## monoclinic ZrNbWO6(AsO4) [P2, #3]
r2SCAN+rVV10 results
net magnetization: 0.0 Bohr magnetons per atom

## cubic TiFeIrAl [F-43m, #216], temperature: 300, carriers: electrons, doping: 19
AMSET, without screening, in r2SCAN with spin-orbit coupling results
AMSET-calculated electron mobility μe at 300 K: 116 cm²/Vs
Seebeck coefficient calculated with AMSET at 300 K and an electron concentration of 10¹⁹ cm⁻³: -459 μV K⁻¹
maximum n-type power factor at 300 K (AMSET): 88.1 μW/(cm K²)